Task: estimate the HSE06 ΔSCF on r2SCAN+rVV10 geometries result for a P atom (in a molecule with no bond to the surface; bonded to 3 C) of intact adsorbed PEt3 on α-cristobalite SiO₂(101) surface with 4.9 single silanol groups per nm² (adsorption density 0.61 nm⁻²) (remark: its lab check passed, but had no case like this).
Answer: P 2p3/2 binding energy (referenced to the vacuum level of the adsorbate-free surface, calibrated to one measured line) 135.63 eV